rev-vdW-DF2 run on CH2C(O)CHC(CH2)O + O → CH2C(O)CHC(CH)O + OH reaction with all species adsorbed on Ru(0001) (remark: this method missed its lab check) finished: ETS − EIS, with the reactants adsorbed separately as the initial state = 1.98 eV
rev-vdW-DF2 run on reaction Rh(hfac)* + O* → Rh* + CF3C(O)2CHC(CF3)O* on Rh(211), hfac: hexafluoroacetylacetonate (remark: this method missed its lab check) finished: ETS − EIS, with the reactants adsorbed separately as the initial state = 1.62 eV
optB88-vdW//rev-vdW-DF2 run on step Al(CH3)2Cl2* + Cu* → Al(CH3)Cl2* + Cu(CH3)* on the Al-terminated (001) facet of the θ phase of CuAl2 (remark: the same calculation in rev-vdW-DF2 missed its lab check; the surface itself rearranges) finished: ETS − EIS, with the reactants adsorbed separately as the initial state = 1.02 eV
optB88-vdW//rev-vdW-DF2 run on reaction MoCl4* + SiCl3* → MoCl3* + SiCl4* on Si-terminated hexagonal MoSi2(10-11) (remark: the same calculation in rev-vdW-DF2 missed its lab check; the surface itself rearranges; only an estimate, as no saddle converged; further bonds break past the saddle) finished: ETS − EIS, with the reactants adsorbed separately as the initial state = 0.33 eV